At the r2SCAN+D3(BJ) level, a neutral Se vacancy (next to 3 Nb) in NbMoS2Se2 (space group P3m1) (24-atom cell, from the pure elements) shows a defect formation energy of 2.19 eV.

At the rev-vdW-DF2 level, a neutral tin vacancy (V<sub>Sn</sub>) in Sn<sub>3</sub>HfS<sub>8</sub> (space group R-3m, no. 166) (24-atom supercell, referenced to the pure elements) (remark: doubtful: it includes the strain energy of another functional's geometry) shows a defect formation energy of 2.16 eV.